Computed values

Mn3Si4 in I4/mmm was studied in DFT-PBEsol, where its bulk elastic modulus equals 228 GPa.
Within DFT-PBEsol, the (100) surface of Cs2VF4 in I4/mmm (4.2 Å film) (remark: not the ground state) is found to have a magnetization M of 0.4 μB per atom.
Within DFT-PBEsol, Rb2CuF5 in P4/mmm, no. 123 is found to have a maximum spin magnetic moment on a single atom of 0.929 μ_B.
Within TM, Ba2LaRu6Sb6 in Fmmm is found to have an electronic DOS in a window of about ±0.4 eV centered on the Fermi energy of 0.491 states/eV per atom.